gamma-TiH in P4₂/mmc; LDA; D(E) averaged from about 0.2 eV below to about 0.2 eV above EF: 0.590 states/eV per atom; Fermi velocity averaged over the Fermi surface: 2.527 10⁵ m/s
TaMo2B6 in P6/mmm; SCAN; D(E) averaged from about 0.2 eV below to about 0.2 eV above EF: 0.455 states/eV per atom
Ag₃CuNi₂Sn₂ in P4̄m2, under uniaxial strain of +0.8% in the [100] direction; BLYP; D(E) averaged from about 0.2 eV below to about 0.2 eV above EF: 0.444 states/eV per atom
HfTiGe2Si2 in F222, -3% uniaxial strain along [100]; r²SCAN; D(E) averaged from about 0.2 eV below to about 0.2 eV above EF: 0.326 states/eV per atom